Calculated properties

formula; symmetry; system; functional; result
PbIn2Li; P4/mmm; -; DFT-r2SCAN; enthalpy of formation -0.13 eV/atom
Cr3MgNa4O12; I-4; temperature: 300; Boltzmann equation in PET-MAD, on a structure that the potential relaxed and DFT didn't; "relative coherence contribution to the lattice thermal conductivity at 300 K (BTE, machine-learned potential) 61 %; Γ_4ph/Γ_total of heat-carrying modes (300 K, BTE, ML potential) 17 %; phonon mean free path at 50% cumulative lattice thermal conductivity at 300 K (BTE, machine-learning potential) 5.4 nm"